HSE06 run on orthorhombic Ir4AgCu (Amm2), -1.2% axial strain in the [010] direction finished: density of states within about 0.2 eV of the Fermi level = 0.664 states/eV per atom, energy relative to the unstrained cell = 2.464 meV/atom, uniaxial stress, positive in tension = -3.899 GPa
v2-sregTM run on NbReS4 (R3m) finished: density of states within about 0.2 eV of the Fermi level = 0.645 states/eV per atom
r2SCAN run on cubic Nb3Au (Pm-3n), +1.5% axial strain in the [001] direction finished: density of states within about 0.2 eV of the Fermi level = 1.433 states/eV per atom, energy relative to the unstrained cell = 3.215 meV/atom, uniaxial stress, positive in tension = 4.193 GPa
BLYP run on tetragonal Ti5Au (P4/mmm) finished: density of states within about 0.2 eV of the Fermi level = 1.218 states/eV per atom